Calculated properties

* WFr2OCl5 (I4mm, no. 107), +2% biaxial strain in the (001) plane: DFT-PBEsol energy relative to the unstrained cell 1.281 meV/atom, mean in-plane stress, positive in tension 0.268 GPa
* rutile HfO2 (P4_2/mnm, no. 136), +1% biaxial strain in the (001) plane: DFT-PBEsol energy relative to the unstrained cell 2.687 meV/atom, mean in-plane stress, positive in tension 3.745 GPa